Calculated properties

HfO2 (Pca21), Mg on Hf's site next to Si on Hf's site, charge -1, spin 1/2, about C1 symmetry, nucleus: O with 1 Mg at 2.03 Å and 2 Hf at 2.04 to 2.11 Å, 2.98 Å from the atom with the most spin by HSE (remark: this charge is never the stable one; the electron may be partly the host's own) => a_iso(¹⁷O) -4.65 MHz, ¹⁷O dipolar hyperfine coupling T (A∥ = a_iso + 2T) -3.32 MHz, e²qQ/h for ¹⁷O 1.42 MHz, nuclear quadrupole coupling asymmetry η 0.14, Voronoi spin population of the atom 0.018 electrons, atomic s spin population ρs (PAW sphere) 0.001 electrons